DFT results

Formula & Symmetry & System & Theory & Remark & Result \\
\hline
a free-standing (100) film of 6 cation layers cut from polar orthorhombic (Pca21) Hf0.5Zr0.5O2 & - & polar axis c, Hf and Zr in alternate planes, at -1.5% biaxial strain, bare & r²SCAN on r²SCAN+rVV10 geometries & not checked against measurements & E_surf (mean of both faces, relative to the equally strained crystal) 1.62 J m⁻²; ΔE vs. unstrained bulk m-phase (P21/c) 499.7 meV per cation; ΔE_bulk of the parent crystal at the same strain vs. the strain-free m-phase (P21/c) 82.1 meV per cation; vacuum level (VL) offset of the +P face with respect to the −P face -0.20 eV \\
gas-phase dissociative electron attachment e⁻ + InMe2(SMe) → InMe(SMe)⁻ + CH3 & - & - & CCSD(T)//ωB97X-D3(BJ) & not checked against measurements & 0 K thermochemical threshold energy 0.76 eV \\
the gas-phase reaction GeMe3(OEt) → GeMe2(OEt) + Me & - & - & CCSD(T)//PBE0-D3(BJ) & - & bond dissociation enthalpy, ΔH_298 338.7 kJ/mol \\
gas-phase dissociation Pd(allyl)(OH) → Pd(allyl) + OH & - & - & ωB97M-V//ωB97X-D3(BJ) & not checked against measurements; unsure, as CCSD(T) disagrees & BDE at 0 K 3.23 eV \\
an isolated pair of neutral Br and Tc atoms & - & lowest electronic state found, head-on collision, by centre-of-mass energy & scalar-relativistic ωB97M-V & not checked against measurements & distance of closest approach at 1 eV 1.837 angstrom; distance of closest approach at 3 eV 1.763 angstrom; distance of closest approach at 10 eV 1.609 angstrom; distance of closest approach at 30 eV 1.397 angstrom; distance of closest approach at 100 eV 1.132 angstrom; distance of closest approach at 300 eV 0.888 angstrom \\
silicon-I & - & pair made of a substitutional boron atom and a substitutional arsenic atom (B(Si)–As(Si)), charge 0, atom: B with 3 Si at 2.09 Å and 1 As at 2.19 Å, part of the defect & PBEsol ΔSCF on r²SCAN geometries & such values missed their lab check, which had only other elements; one k-point can split like atoms by about 0.3 eV & B 1s core-level shift with respect to B_Si in the -1 charge state 0.89 eV \\
In substituting for one Co atom at a depth of 3.0 Å in Co/Si-terminated CoSi(100) & - & - & rev-vdW-DF2 & metastable, as a structure with a displaced host atom lies over 1 eV lower & h_In above the clean-surface top atomic plane -2.81 angstrom; In displacement from the ideal lattice site 0.26 angstrom; In–Co nearest-neighbour distance 2.56 angstrom; In–Si nearest-neighbour distance 2.57 angstrom; net Bader charge of In 0.40 e; Δr_max (host atoms) 0.57 angstrom \\
polar orthorhombic (Pca21) Hf0.75Zr0.25O2 with uncompensated vacancies on 1.56% of the O sites & - & stress-free, one quasi-random Hf24Zr8O63 cell, uniform polarization reversal through the tetragonal structure & PBEsol & the same calculation in r2SCAN+rVV10 missed its lab check; real films switch at far lower fields & intrinsic coercive field from the maximum slope of the switching path, forward 15.7 MV/cm; theoretical intrinsic coercivity from the steepest slope of the polarization-reversal path, backward 15.7 MV/cm \\
TiN & Fm-3m & Mn on Ti's site & optB86b-vdW on r²SCAN geometries & - & Mn site moment, m(Mn) 3.33 μ_B \\
clean Mo(110) surface & - & C atom (in C2H4; bonded to 2 H and C, and to 2 Mo of the surface) of the adsorbed product of the step Et* → CH2=CH2* + H* (earlier: Et is adsorbed alone), coverage 0.89 × 10¹⁴ cm⁻² & RPBE ΔSCF on r²SCAN+rVV10 geometries & the product may have lower forms & C 1s core-level binding energy relative to E_F (calibrated against one experimental peak) 284.03 eV \\
OH-terminated m-HfO2(-111) (terminal OH: 2.3 nm⁻², bridging OH: 2.3 nm⁻²) & - & surface O atom (bonded to H and Hf, and to Sn of the adsorbate; 0.1 Å above the adsorbate-free surface's top heavy atom) beside reacted Sn(NMe2)4 (turned into C8H25N4Sn (with H from the slab, on Hf and O)), coverage 0.76 × 10¹⁴ cm⁻² & PBEsol ΔSCF on r²SCAN+rVV10 geometries & its lab check passed, but had no case like this; other products may be lower & oxygen 1s ionisation energy referred to the adsorbate-free surface's vacuum level after calibration against a single measured line 537.29 eV; O 1s core-level shift with respect to the substrate line 1.94 eV \\
GaMe3 adsorbed on Ge(100)-(2×1), with one H on each dimer atom & - & 0.78 intact molecules per nm² & RPBE-D3//r²SCAN+rVV10 & not checked against measurements; at best metastable, as a reacted form is lower in r2SCAN+rVV10 & energy of adsorption, negative when adsorption is favorable -0.43 eV \\
o-Hf0.5Zr0.5O2(100) on a-SiO2 & - & Zr atom (bonded to 6 O at 2.03 to 2.29 Å and 1 H at 2.15 Å; bonded to the added H; 1.1 Å into the orthorhombic Hf0.5Zr0.5O2 from the interface) at interstitial H (charge -1; 0.4 Å into the amorphous SiO2 from the interface) in a stack & HSE06 ΔSCF & atoms' shifts narrowly missed their lab check; one small model of the interface; the alloy is an ordered stand-in & core-level Zr 3d binding-energy shift (relative to the mean line inside the orthorhombic Hf0.5Zr0.5O2 without the defect) -0.25 eV \\
ZrO2:Y,Nb (6.25 and 6.25 cat%, respectively) in the monoclinic P21/c phase & - & 0 GPa, Zr28Y2Nb2O64 quasirandom supercell, single configuration & r2SCAN & not checked against measurements & average ion-clamped dielectric constant ε_∞ 4.89 \\
amorphous GaZnO_x (Ga/Zn = 1/5) & - & O atom (bonded to 1 Ga and 3 Zn at 1.87 to 2.03 Å), pristine structure from quench run 1 & HSE06 on r²SCAN geometries & such values missed their lab check; a learned potential made the glass; the sign means little, as η is near 1 & C_Q(¹⁷O) 2.62 MHz \\
gaseous TaO2Cl & - & name: chlorodioxotantalum & CCSD(T)//ωB97X-D3(BJ) & not checked against measurements & vertical IP 10.87 eV; first adiabatic ionization energy 10.55 eV; E(neutral) − E(anion) with both at the neutral equilibrium geometry 2.59 eV; EA_ad 2.76 eV; vertical detachment energy of the anion 2.91 eV \\
A-type lanthanum oxide & - & native oxygen interstitial (O(i)), charge +1, spin 1/2, about Ci symmetry, nucleus: O with 1 O at 1.32 Å and 3 La at 2.55 to 2.60 Å, part of the defect and with the most spin, mean of 2 alike & r²SCAN on HSE06 geometries & this charge is never the stable one & integrated spin magnetization in the atom's Voronoi volume 0.371 electrons \\
β-Si3N4(0001) terminated with 6.0 NH2 and 6.0 NH groups per nm² & - & reaction N-MoCl4* + NH3 + NH3 → N-MoCl3(NH2)* + NH3·HCl (co-reactant's ligand exchange; following N-H* + MoCl5 → N-MoCl4* + HCl; the grafted Mo is bonded to one N of the surface; one surface proton has also moved), A = 1.50 nm² per surface cell & transition-state theory on rev-vdW-DF2//r²SCAN+rVV10 & r2SCAN+rVV10 missed its lab check on barriers; the products lie above the transition state; the saddle may be that of another motion & log10 k (s⁻¹) for barrier crossing from the adsorbed state, 100 °C -1.0; log10 k (s⁻¹) for barrier crossing from the adsorbed state, 200 °C 1.7; log10 k (s⁻¹) for barrier crossing from the adsorbed state, 300 °C 3.4; log10 k (s⁻¹) for barrier crossing from the adsorbed state, 400 °C 4.6 \\
clean Si0.25Ge0.75(001)-(2×1) strained to Si (−3.0%) & - & reaction SiH2Cl2(g) → SiHCl2* + H* (dissociative adsorption) at the two atoms of one dimer (bare Si and bare Si), A = 2.36 nm² per surface cell & r²SCAN+rVV10 & one random arrangement of the alloy & product-state bond length of the newly formed Si–Si bond 2.32 angstrom; interatomic distance of the newly created H-Si bond in the reaction product 1.49 angstrom \\
Al3Ni & Pnma & Al vacancy, the 4c Al site & RPBE + dilute-defect thermodynamics & not checked against measurements & effective defect formation energy in the stoichiometric compound at low temperature 1.35 eV \\
aqueous reaction between H2O and the [BF(OH)3]⁻ anion yielding HF and [B(OH)4]⁻ & - & undissociated solutes at 1 mol L⁻¹ in pure water, no explicit solvent molecules & ωB97M-V/SMD//B3LYP-D4 & ωB97M-V favors borates' fluorination far too much, to judge by measurements; the continuum hydrates HF too weakly & reaction Gibbs energy Δ_rG at 25 °C 56.5 kJ/mol; reaction electronic energy 64.0 kJ/mol \\
low-density amorphous structure of InGaZnO4 at 5.53 grams per cubic centimetre & - & Zn atom (bonded to 4 O; 2.72 Å from the defect) at an O vacancy holding two H (charge +2; as one H on metal and a hydroxyl; the missing O was bonded to 1 In, 1 Ga and 1 Zn; nearest metals Zn at 1.9 Å, In at 2.1 Å, Ga at 2.7 Å, Zn at 3.4 Å and Zn at 3.4 Å) & r2SCAN & such values missed their lab check; a learned potential made the glass & C_Q(⁶⁷Zn) 27.5 MHz; electric field gradient asymmetry parameter 0.31 \\
Al-terminated Al3Ti(110) slab with Sn substituted at one Al site 5.4 Å below the surface & - & - & BEEF-vdW on rescaled rev-vdW-DF2 geometries & the same calculation in rev-vdW-DF2 missed its lab check on pure metals & E_f(Sn_Al) with μ_Sn from solid α-Sn and μ_Al from solid Al 0.57 eV \\
the gas-phase dissociative electron attachment e⁻ + GaMePh → GaPh⁻ + CH3 & - & - & B2GP-PLYP-D3(BJ)//ωB97X-D3(BJ) & not checked against measurements & 0 K thermochemical threshold energy 1.19 eV \\
gaseous ZrCp2(NEtMe)2 & - & - & PBE0-D3(BJ) & - & dipole moment μ 0.44 D; HOMO eigenvalue -5.29 eV; calculated frontier orbital energy gap 4.78 eV; zero-point energy (ZPE) 1024.2 kJ/mol; S°_298 615 J/(mol K); harmonic wavenumber of the most intense infrared absorption 813 cm^-1 \\
gas-phase dissociation MoCl2(NCMe)2 → MoCl2(NCMe) + MeCN & - & NCMe: acetonitrile & ωB97M-V//ωB97X-D3(BJ) & not checked against measurements & BDE at 0 K 0.78 eV \\
unimolecular decomposition of MgF(OH)(g) to Mg(OH)(g) and F(g) & - & - & CCSD(T)//ωB97X-D3(BJ) & not checked against measurements & BDE at 0 K 6.10 eV \\
transition state of oxygen in-diffusion at the silicon-terminated NiSi2(111) surface & - & θ_O = 2.0 atoms/nm², between the lowest surface minimum and the lowest subsurface minimum at depth ≤ 2.58 Å & rev-vdW-DF2 & - & lower transverse-mode frequency of oxygen in the rigid-lattice approximation 317 cm^-1; wavenumber ν̃ of the higher of two localised O modes across the path in a static lattice 636 cm^-1 \\
cobalt aluminide (CoAl) & Pm-3m, cubic & freestanding [100]-oriented nanowire, 0.45 nm in diameter,, wire stoichiometry Al2Co2, 4 atoms in the 1D unit cell & PBEsol & this method missed its lab check on elements' work functions & WF 3.97 eV \\
alumina (Al2O3) & - & O primary knock-on atom (PKA), corundum-type, 4-fold Al coordination, 190-atom cell, T = 0 K, launched along [-0.2 -0.8 1 -0.17] at 61° to the vector to a bonded neighbor, aimed to pass 0.9 Å from the Al atom 3.1 Å ahead & r²SCAN molecular dynamics & this method missed its lab check in oxides; from the kinematics of one head-on collision with a free atom & lowest Xe ion impact energy that can deliver the threshold recoil for any residual damage 61.2 eV; threshold electron energy for any lasting knock-on damage 151 keV \\
oxygen interstitial defect in amorphous In-Ga-Zn oxide of metal composition In:Ga:Zn = 1:4:1 & - & at a site where it rests at charge 0 as a peroxide ion, with O bonded to Ga at 1.96 Å, In at 2.28 Å, and O bonded to Ga at 1.97 Å, Ga at 2.11 Å, Fermi level at the conduction band minimum, against ½O2 & HISS & a learned potential made the glass; not checked against measurements, and a related check on crystals missed; one site in one model & E_form, charge state 0 0.70 eV; E_form, charge state -2 -2.23 eV \\
aqueous cleavage of the Si-O bond of SiF2-O in the ring SiF2O(SiH2O)4 (a cluster model of SiO2) by water & - & 3 additional explicit water molecules, pure water, associative mechanism & r²SCAN-D4/SMD//B3LYP-D4 & this method missed its lab check & Gibbs free energy barrier at 25 °C (largest rise from the reactants or any preceding minimum) 38.6 kJ/mol; log10 of the per-bond transition state theory rate in s⁻¹ at 25 °C in pure H2O 6.0 \\